First-principles data

1. Co3PdN (Pm-3m), neutral H interstitial, 35-atom cell, from the pure elements: vdW-DF-cx (remark: doubtful: it includes the strain energy of another functional's geometry) formation enthalpy -0.16 eV
2. W$_3$S$_4$Te$_2$ (Cm), vanadium on the tungsten site (next to 5 S and 1 Te), 1 in 9: r2SCAN+D3(BJ) substitution energy -0.42 eV
3. Ag$_4$Au (I4/mmm): EAM (force field) mean atomic volume 17.0 A^3/atom
4. Al$_3$Fe$_4$V (P4/mmm), neutral vacancy on the iron sublattice ($\mathrm{v_{Fe}}$) (8-fold site), 32-atom cell: DFT (PBEsol) (remark: doubtful) total spin moment per cell 4.266 μB
5. NbTiGe$_2$Si$_2$ (C2), (100)-oriented surface, 8.5 Å film: r2SCAN meta-GGA surface energy σ 1.73 J m⁻²
6. Al$_4$NiLaGe$_2$ (R$\bar{3}$m): r2SCAN meta-GGA near-Fermi-level density of states (DOS, window half-width ≈ 0.2 eV) 0.197 states/eV per atom
7. rhombohedral Bi (R$\bar{3}$m), substitutional cobalt (CoBi), 1 in 32: HSE06 hybrid DFT (remark: doubtful) near-Fermi-level density of states (DOS, window half-width ≈ 0.4 eV) 0.202 states/eV per atom
8. corundum-type Ga$_2$O$_3$, titanium on the gallium site (TiGa), 1 in 16: DFT (PBEsol) (remark: doubtful: the moment doesn't fit the electron count, so bands are partly filled on this k-mesh) total spin moment per cell 0.785 μB, largest atomic spin magnetic moment 0.526 μB
9. Mg2NF (I41/amd), As substituting for N, 1 in 10: DFT (PBEsol) (remark: doubtful: two programs disagree under PBEsol) substitution energy 3.07 eV
10. La$_3$PSe$_2$ (P$\bar{3}$m1): vdW-DF2 near-Fermi-level density of states (DOS, window half-width ≈ 0.4 eV) 0.714 states/eV per atom
11. MgLiBN$_2$ (I$\bar{4}$m2), oxygen on the nitrogen site (ON), 1 in 18: MVS calculated largest energy gap near the Fermi level 3.073 eV, calculated energy separation between the highest filled and lowest empty states 0.000 eV
12. IrNi5Zn6 (Cmmm), (010) surface, 6.1 Å film: HSE06 hybrid DFT workfunction 4.52 eV
13. SnPdSe$_3$ (P2$_1$/m), two-dimensional (2D) nanosheet, 1 layer: r2SCAN+D3(BJ) mean nearest-neighbour (NN) spacing 2.579 Å, thickness between the outermost atoms 6.359 Å, length of lattice vector a 3.813 Å, unit-cell edge length b 6.558 Å
14. Sn6AsP2Se6 (C2/m): DFT-LDA (remark: doubtful: it includes the strain energy of another functional's geometry) mixing enthalpy with respect to R$\bar{3}$m Sn$_2$PSe$_2$ and R$\bar{3}$m Sn$_2$AsSe$_2$ 1.631 meV atom⁻¹
15. TlRbS (C2/m), (110)-oriented surface, 12.6 Å film: DFT (PBEsol) surface energy σ 0.20 J m⁻²
16. Ge2BiSb3Te8 (Pm): r2SCAN+rVV10 average electron effective mass 0.10 mₑ